Simulation summary

Calculations on CuAu-ordered copper aluminium diselenide in P-4m2 (uniaxially strained by +1.6% along [110], zero transverse strain) with vdW-DF-cx (remark: doubtful: differences from other cells or methods may come from unequal k-meshes, smearings or other settings) yield an energy relative to the unstrained structure of 1.312 meV/atom.
Calculations on Co3Ta in Pmmn with DFT (PBEsol) yield a lowest optical phonon frequency at Γ (imaginary shown as negative) of 106.6 cm⁻¹.
Calculations on Li2SiSrTe4 in I-42m (+0.8% equibiaxial strain in (001)) with DFT (r2SCAN) yield a lowest optical phonon frequency at Γ (imaginary shown as negative) of 53.00 cm⁻¹.
Calculations on Al4As3Sb in P-4m2 with GFN1-xTB (tight binding) yield a volume of 22.6 Å^3/atom.
Calculations on Hf2LiGa in Fm-3m with vdW-DF3-opt2 yield a volume of 17.4 Å^3/atom.
With DFT (r2SCAN), we obtain for PtSr2Zn in R3m a density of states within about 0.2 eV of the Fermi energy of 0.566 states/eV per atom, a mean carrier speed at the Fermi energy of 5.182 10⁵ m/s, a Drude plasma energy ħω_p averaged over directions of 3.824 eV, a free-carrier plasma energy in the ab plane of 3.909 eV, a Drude plasma energy ħω_p along the c axis of 3.647 eV and a directionally averaged resistivity–mean free path product of 20.66 10⁻¹⁶ Ω m².
With r2SCANh, we obtain for Al4AsGaSb4 in R3m a calculated min. direct gap of 0.526 eV.
Calculations on CuPd2Zn in Fm-3m (+0.8% equibiaxial strain in (110)) with hybrid DFT (HSE06) yield a density of states within about 0.2 eV of the Fermi energy of 0.123 states/eV per atom, an energy relative to the unstrained structure of 1.394 meV/atom and a direction-averaged in-plane stress σip (positive for tension) of 1.996 GPa.
Calculations on B2S2Te9 in C2 with r2SCAN+D3(BJ) yield a density of 5.398 g/cm³, a ⟨dNN⟩ of 2.381 Å, an a of 12.10 Å, a lattice constant b of 5.708 Å, a unit-cell edge length c of 12.24 Å and a lattice angle β of the conventional cell of 116.1 degrees.
With B3LYP, we obtain for Lu3O12WY3 in R3 (remark: doubtful: it includes the strain energy of another functional's geometry) an Y6WO12–Lu6WO12 mixing energy (R-3 endmembers as reference) of 1.054 meV/atom.
With DFT (LDA), we obtain for Ba3InN3 in P6_3/m a volume of 22.8 Å^3/atom.
Calculations on Ag2VPO6 in C2/m (-1% biaxial strain in the (010) plane) with hybrid DFT (HSE06) yield a calculated min. direct gap of 3.255 eV.
Calculations on scheelite strontium tungstate in I4_1/a (under uniaxial strain of +0.8% in the [110] direction) with hybrid DFT (HSE06) yield a calculated min. direct gap of 6.053 eV.
Calculations on Sc2SiSe in P4/mmm with DFT (r2SCAN) yield a formation energy of -1.32 eV/atom.
With optB88-vdW, we obtain for SZr2 in P-3m1 a density of states within about 0.4 eV of the Fermi energy of 0.540 states/eV per atom.
With hybrid DFT (HSE06), we obtain for BeMgSe6Zn4 in P3m1 a calculated electronic band gap of 2.75 eV.
With DFT (r2SCAN), we obtain for Al3AsP2 in Imm2 (external pressure of 2 GPa) an a of 3.888 Å, a lattice constant b of 11.66 Å, a unit-cell edge length c of 5.497 Å, a density of 2.902 g/cm³, a ⟨dNN⟩ of 2.365 Å and a smallest first-neighbour distance of aluminum of 2.353 Å.
With HISS+SOC, we obtain for BrClHNa in Cm ((100)-plane biaxial strain: +1.5%, cell clamped out of plane) a calculated electronic band gap of 6.10 eV.
With DFT (PBEsol), we obtain for C2NaS2 in C2/m a lowest optical phonon frequency at Γ (imaginary shown as negative) of 67.29 cm⁻¹.
With DFT (PBEsol), we obtain for GePb3Ti4Y4 in I4mm a volume of 23.1 Å^3/atom.
Calculations on Cu6SnWSe4S4 in Imm2 (+2.4% biaxial strain in the (010) plane) with DFT (r2SCAN) (remark: without LO-TO splitting) yield a highest-frequency Γ mode without LO–TO splitting of 427 cm⁻¹.
With DFT (r2SCAN), we obtain for CaAg2In in Fm-3m a density of 7.166 g/cm³, a ⟨dNN⟩ of 3.033 Å, an a of 7.004 Å and a ⟨d⟩ from the In site to its 6 NNs of 3.033 Å.
Calculations on GeO8Si2Ti in Immm (-0.8% equibiaxial strain in (001)) with DFT (PBEsol) yield a static dielectric constant ε0 of 20.9.
Calculations on CdSb2 in P43212 with DFT (LDA) yield a formation energy of 0.05 eV/atom.